DFT results

We ran transition-state theory on rev-vdW-DF2//r2SCAN+rVV10 on the reaction [C11H19O2]* + HfCp(NMe2)3 → NMe2* + [C11H19O2]Hf(C5H5)(NMe2)2 (HfCp(NMe2)3 = (cyclopentadienyl)tris(dimethylamido)hafnium) at a full inhibitor layer of 2,2,6,6-tetramethyl-3,5-heptanedione (enol) (bound by Hthd + OH* → C11H19O2* + H2O; 1.4 per nm²) on a-SiO2 slab with 4.1 surface OH per nm² (surface cell area 1.45 nm², p = 10 Pa) (remark: not checked against measurements; from a constrained structure, not a true saddle; one patch of a glass that a learned potential made; the final products' energy is unknown; the reference layer relaxed to a lower form; the slab has a lower form; with estimated vibrations) and found that its log10 of net reaction events per site per second at 150 °C, disregarding competing reactions is -49.5, its log10 of net reaction events per site per second at 250 °C, disregarding competing reactions is -41.1 and its log10 of net reaction events per site per second at 350 °C, disregarding competing reactions is -35.4.